Within r²SCAN+rVV10, potassium tetrafluoroferrate(III) in Cmc2_1 is found to have a maximum local moment m_max of 3.91 μ_B, a magnetization of 0.00 T and a lowest energy among non-FM spin configurations, referenced to FM of -105 meV per magnetic atom.